r2SCAN+rVV10 gives t-ZrO2 (space group P42/nmc) with 3.12% Ca on cation sites, 1.56% compensating V_O and 3.12% uncompensated V_O, each per O site (stress-free, Zr31CaO61 SQS supercell, one configuration) (remark: this method missed its lab check) a relative energy (polar Pca2_1 phase = 0) of 7.1 meV per formula unit.
HSE06 on r2SCAN+rVV10 geometries gives non-polar orthorhombic (Pbcn) ZrO2 with Ba on 6.25% of the cation sites and Nb on 12.5% of the cation sites (stress-free, one quasi-random Zr26Nb4Ba2O64 cell) (remark: not checked against measurements) a relative energy (polar Pca2_1 phase = 0) of -33.0 meV per formula unit.
GGA-PBEsol predicts that tetragonal P42/nmc ZrO2 co-doped with Sc on 6.25% of cation sites and H on 3.12% of anion sites (stress-free, Zr30Sc2O62H2 SQS supercell, one configuration) (remark: the same calculation in r2SCAN+rVV10 missed its lab check) has a relative energy (polar Pca2_1 phase = 0) of 22.1 meV per formula unit.
LDA predicts that vacancy-compensated Al-doped Hf0.25Zr0.75O2 in the antipolar Pbca structure, 12.5% Al on cation sites, 3.12% V_O on O sites (stress-free, Zr21Hf7Al4O62 SQS supercell, one configuration) (remark: not checked against measurements; a more distorted form of the stress-free polar phase is lower) has a relative energy (polar Pca2_1 phase = 0) of -3.5 meV per formula unit.
r²SCAN gives (Sc, V) co-doped monoclinic ZrO2 (P21/c) with 9.38% Sc and 9.38% V on the cation sites (stress-free, Zr26Sc3V3O64 SQS supercell, one configuration) (remark: not checked against measurements) a relative energy (polar Pca2_1 phase = 0) of -37.3 meV per formula unit.
r²SCAN gives vacancy-compensated K-doped Hf0.5Zr0.5O2 in the antipolar Pbca structure, 6.25% K on cation sites, 4.69% V_O on O sites (stress-free, Hf15Zr15K2O61 SQS supercell, one configuration) (remark: not checked against measurements; a more distorted form of the stress-free polar phase is lower) a relative energy (polar Pca2_1 phase = 0) of -25.3 meV per formula unit.
r²SCAN gives tetragonal (P42/nmc) ZrO2 with Ca on 6.25% of the cation sites and Mo on 6.25% of the cation sites (stress-free, one quasi-random Zr28Ca2Mo2O64 cell) (remark: the same calculation in r2SCAN+rVV10 missed its lab check) a relative energy (polar Pca2_1 phase = 0) of -19.7 meV per formula unit.
GGA-PBEsol gives charge-compensated La-doped Hf0.75Zr0.25O2, space group Pbcn (No. 60), 6.25% cation-site doping, 1.56% of O sites vacant (stress-free, Hf23Zr7La2O63 SQS supercell, one configuration) (remark: not checked against measurements) a relative energy (polar Pca2_1 phase = 0) of 82.9 meV per formula unit.
LDA gives (Ga, P) co-doped monoclinic Hf0.5Zr0.5O2 (P21/c) with 3.12% Ga and 3.12% P on the cation sites (stress-free, Hf15Zr15GaPO64 SQS supercell, one configuration) (remark: not checked against measurements) a relative energy (polar Pca2_1 phase = 0) of -47.0 meV per formula unit.
r²SCAN predicts that vacancy-compensated Tb-doped HfO2 in the antipolar Pbca structure, 18.8% Tb on cation sites, 4.69% V_O on O sites (stress-free, Hf26Tb6O61 SQS supercell, one configuration) (remark: not checked against measurements; the polar phase is strongly distorted; a more distorted form of the stress-free antipolar phase is lower) has a relative energy (polar Pca2_1 phase = 0) of 33.6 meV per formula unit.
LDA predicts that antipolar orthorhombic (Pbca) HfO2 with Ba on 3.12% of the cation sites and Ta on 6.25% of the cation sites (stress-free, one quasi-random Hf29Ta2BaO64 cell) (remark: not checked against measurements) has a relative energy (polar Pca2_1 phase = 0) of -19.5 meV per formula unit.
r2SCAN+rVV10 predicts that antipolar orthorhombic (Pbca) Hf0.5Zr0.5O2 with Y on 3.12% of the cation sites and F on 1.56% of the anion sites (stress-free, one quasi-random Zr16Hf15YO63F cell) (remark: not checked against measurements) has a relative energy (polar Pca2_1 phase = 0) of -15.1 meV per formula unit.
HSE06 on r2SCAN+rVV10 geometries predicts that antipolar orthorhombic (Pbca) ZrO2 with Si on 3.12% of the cation sites and Ti on 3.12% of the cation sites (stress-free, one quasi-random Zr30SiTiO64 cell) (remark: not checked against measurements; the polar phase is strongly distorted) has a relative energy (polar Pca2_1 phase = 0) of 19.2 meV per formula unit.
LDA gives Ti-doped monoclinic Hf0.75Zr0.25O2 (P21/c) with 3.12% of cation sites substituted (stress-free, Hf23Zr8TiO64 SQS supercell, one configuration) (remark: not checked against measurements) a relative energy (polar Pca2_1 phase = 0) of -49.0 meV per formula unit.
GGA-PBEsol gives P21/c Hf0.5Zr0.5O2 co-doped with 6.25% La on the cation sublattice and 3.12% Cl on the anion sublattice (stress-free, Hf15Zr15La2O62Cl2 SQS supercell, one configuration) (remark: not checked against measurements) a relative energy (polar Pca2_1 phase = 0) of -49.5 meV per formula unit.
r2SCAN+rVV10 gives monoclinic (P21/c) Hf0.5Zr0.5O2 with Ho on 18.8% of the cation sites and compensating vacancies on 4.69% of the O sites (stress-free, one quasi-random Hf13Zr13Ho6O61 cell) (remark: not checked against measurements; the polar phase is strongly distorted; a more distorted form of the stress-free polar phase is lower) a relative energy (polar Pca2_1 phase = 0) of -5.5 meV per formula unit.
LDA gives vacancy-compensated Na-doped HfO2 in the antipolar Pbca structure, 6.25% Na on cation sites, 4.69% V_O on O sites (stress-free, Hf30Na2O61 SQS supercell, one configuration) (remark: not checked against measurements) a relative energy (polar Pca2_1 phase = 0) of -12.1 meV per formula unit.
HSE06 on r2SCAN+rVV10 geometries predicts that ZrO2, tetragonal, S.G. P42/nmc, C on 1.56% of anion sites, compensating O vacancies on 1.56% of O sites (Zr32CO62 cell at its equilibrium lattice parameters) (remark: the same calculation in r2SCAN+rVV10 missed its lab check) has a relative energy (polar Pca2_1 phase = 0) of 9.4 meV per formula unit.
r2SCAN+rVV10 predicts that antipolar orthorhombic (Pbca) HfO2 with La on 9.38% of the cation sites and V on 9.38% of the cation sites (stress-free, one quasi-random Hf26La3V3O64 cell) (remark: not checked against measurements; the polar phase is strongly distorted) has a relative energy (polar Pca2_1 phase = 0) of 24.2 meV per formula unit.
LDA predicts that lithium-doped HfO2, monoclinic P21/c polymorph, 6.25% cation-site substitution, 4.69% of O sites vacant as compensation (stress-free, Hf30Li2O61 SQS supercell, one configuration) (remark: not checked against measurements) has a relative energy (polar Pca2_1 phase = 0) of -43.3 meV per formula unit.
HSE06 on r2SCAN+rVV10 geometries gives charge-compensated Tm-doped tetragonal ZrO2 (P42/nmc) with Tm on 6.25% of cation sites and vacancies on 1.56% of O sites (stress-free, Zr30Tm2O63 SQS supercell, one configuration) (remark: the same calculation in r2SCAN+rVV10 missed its lab check) a relative energy (polar Pca2_1 phase = 0) of 5.4 meV per formula unit.
LDA gives Pbcn-phase HfO2 with Mg and Ta substituting 3.12% and 6.25% of the cations, respectively (stress-free, Hf29Ta2MgO64 SQS supercell, one configuration) (remark: not checked against measurements) a relative energy (polar Pca2_1 phase = 0) of 109.7 meV per formula unit.
HSE06 on r2SCAN+rVV10 geometries gives Sr-doped Pbcn HfO2 with 3.12% of the cation sites substituted, charge-compensating vacancies on 1.56% of the O sites and additional uncompensated vacancies on 3.12% of the O sites (stress-free, Hf31SrO61 SQS supercell, one configuration) (remark: not checked against measurements; an electronic state is unsure) a relative energy (polar Pca2_1 phase = 0) of 40.6 meV per formula unit.
r²SCAN gives (Ge, Ti) co-doped monoclinic Hf0.5Zr0.5O2 (P21/c) with 6.25% Ge and 6.25% Ti on the cation sites (stress-free, Hf14Zr14Ge2Ti2O64 SQS supercell, one configuration) (remark: not checked against measurements) a relative energy (polar Pca2_1 phase = 0) of -43.3 meV per formula unit.